Simulation summary

formula  case  method  switched charge density along c divided by two (Ps) [μC/cm²]
wurtzite-structure ZnO  +2% biaxially strained (0001) film, concerted polarization flip through the flat-layered hexagonal structure  LDA  79.4